Within r²SCAN+rVV10, a single Mo adatom on Ru(0001) with Cu in a quarter of its top layer (remark: the program warned about an electronic state; the slab's magnetism may be an artefact; the added element's arrangement is assumed) is found to have a d$_{min}$(adatom–Ru) at the lowest-energy adsorption site of 2.33 Å, a height above the topmost atom of the clean surface at the most stable adsorption site of 1.54 Å, a Bader charge at the lowest-energy site of 0.50 e and an adatom local spin magnetic moment, magnitude, by Hirshfeld analysis at the energetically most favorable site of 0.01 μ_B.